First-principles data

LaO [Fddd] by HSE06 -> computed E_g 0.00 eV; vs measured: LaO (NaCl type, Fm-3m): band gap 0 eV (metallic, no gap)
KSrRhCl₆ [P3̄1c] by r2SCAN+rVV10 -> formation energy -1.85 eV per atom
Sr2LaInTe4 [P2/m] by r2SCAN+rVV10 -> m_e* (DOS) 0.71 m0, effective density of states at the conduction band edge at 300 K 1.5e+19 per cm³, ΔE to next CB 1.12 eV, hole mass 0.50 m0, hole density-of-states effective mass 0.55 m0, VB effective density of states at 300 K 1e+19 per cm³
Li2TiSiO5 [P4/nmm] by r²SCAN -> m_h* (ab plane) 1.3 m0, m_h* along c 3.0 m0
Na3In(PO4)2 [P21/c] by r²SCAN -> energy above the hull (EAH) 0.0 meV/atom, cohesive energy 4.88 eV per atom, crystal density 3.74 g cm⁻³
Rb₃FeCl₅ [I422] by r2SCAN+U+rVV10 -> average Bader volume of Rb 27.3 Å³, average Bader volume of Fe 13.2 Å³, average Bader volume of Cl 34.2 Å³
NpSCl [Pmmn] by r2SCAN+rVV10 -> energy above the hull (EAH) 69 meV/atom, cohesive energy 5.34 eV per atom, crystal density 6.60 g cm⁻³, spin-orbit-corrected formation energy per atom -2.164 eV per atom
Cs₂Y₂NpS₆ [C2/m] by r2SCAN+rVV10 -> absolute local spin moment on Np including SOC 2.78 μ_B